SCAN+rVV10 predicts that ZrSnPtS<sub>6</sub> (P-31c) has a volume of 22.1 Å³/atom.
DFT (PBEsol) gives Cs<sub>2</sub>NiTeO<sub>6</sub> (P-3m1) (at a pressure of 4 GPa) a volume of 16.3 Å³/atom.
DFT (r2SCAN) gives NbAs (I4<sub>1</sub>md) (keeping the NbP lattice) an arithmetic mean of the Voigt and Reuss shear moduli of 113.1 GPa, a Young's modulus E in the Hill approximation of 295.9 GPa, a C<sub>11</sub> of 402.8 GPa, a C<sub>12</sub> of 229.4 GPa, a C<sub>13</sub> of 191.7 GPa and a C<sub>33</sub> of 315.5 GPa.
PET-MAD-S 1.6 (machine-learned potential) gives Ba<sub>4</sub>Hf<sub>3</sub>Te<sub>10</sub> (I4/mmm) (remark: without LO-TO splitting) a highest phonon wavenumber at q = 0 (without LO–TO splitting) of 176 cm-1.
hybrid DFT (HSE06) gives K<sub>2</sub>CaMn<sub>2</sub>Te<sub>4</sub> (Cm) a magnetic moment of 0.00 μB per atom.
PBE+U predicts that Sr<sub>4</sub>CoVO<sub>8</sub> (Pmmn) has a unit cell dimension a of 3.839 Å, a b-axis length of 12.49 Å and a lattice parameter c of 7.947 Å.
DFT (PBEsol) gives Mg<sub>3</sub>Be<sub>2</sub>Se<sub>2</sub>Te<sub>3</sub> (Imm2) (remark: without LO-TO splitting) a highest phonon wavenumber at q = 0 (without LO–TO splitting) of 477 cm-1.
MACE-MPA-0 (machine-learned potential) gives CdGa<sub>4</sub>Sb<sub>4</sub>S (R3m) a C<sub>44</sub> of 19.65 GPa, a Poisson's ratio (Voigt–Reuss–Hill average) of 0.295, a longitudinal sound velocity v<sub>l</sub> (polycrystalline) of 3.885 km s⁻¹, a polycrystalline shear wave velocity of 2.096 km s⁻¹ and a θ<sub>D</sub> from elastic constants of 226.3 K.